DFT results

- Rb2MoBr5I (I4mm): SevenNet-l3i5 (machine-learned potential) C44 4.85 GPa, ν_VRH 0.316, speed of sound (longitudinal, polycrystalline) 1.883 km s⁻¹, S-wave velocity of the polycrystalline material 0.977 km s⁻¹, ΘD (elastic) 98.19 K